Calculated properties

According to r²SCAN+rVV10, a surface O atom (bonded to H and Si, and to Hf of the adsorbate; 0.1 Å above the adsorbate-free surface's top heavy atom) beside the adsorbed product of the step O-Hf(C5H5)(NMe2)2* + H → O-Hf(C5H5)(NMe2)* + HNMe2 (earlier: HfCp(NMe2)3 binds at O-H and loses NMe2 as HNMe2) on α-cristobalite SiO2(101) surface with 4.9 single silanol groups per nm² (areal coverage of 0.61 per square nanometer) (remark: the product may have lower forms) has a bond length O-H of 0.97 Å, a bond length O-Si of 1.67 Å and a bond length O-Hf (to the adsorbate) of 2.38 Å.